Compound & Symmetry & Method & max. atomic moment [μ_B] & μ$_{0M}$ [T] & Magnitude of the spin polarization at the Fermi level [%] & min(E$_{non}$-FM) − E$_{FM}$ [meV per magnetic atom] \\
\hline
Zr$_{2}$FeAl$_{3}$ & P6$_{3}$/mmc, No. 194 & DFT (r2SCAN) & 2.65 & 0.00 & 0.0 & -115.3 \\